Simulation summary

CaIrSi3 in I4mm, (001) surface, ending in Ir over 2 Si
functional: r²SCAN
E_vac − E_F: 4.7 eV

CoNi5(100) in #123, terminated by Ni (out of 3 Ni) over CoNi2
functional: r²SCAN
E_vac − E_F: 4.4 eV

HfZrCN(10-11) in #160, terminated by half a plane of N over Zr
functional: r²SCAN
E_vac − E_F: 3.4 eV

Nb3VSn2C2(10-10) in #156, terminated by Sn (out of Nb2Sn) over NbV (out of NbVSn) and 2 C
functional: r²SCAN
E_vac − E_F: 3.8 eV

CaZnSi(0001) in #194, terminated by half a plane of Ca over ZnSi
functional: r²SCAN
E_vac − E_F: 1.6 eV

Mn3Co3Ga2(100) in #47, terminated by Mn2Co2 over MnCoGa2
functional: r²SCAN
E_vac − E_F: 4.3 eV

CaIn(110) in #139, terminated by In over 2 Ca
functional: r²SCAN
E_vac − E_F: 3.3 eV

Nb5Bi(010) in #65, terminated by NbBi over Nb
functional: r²SCAN
E_vac − E_F: 3.7 eV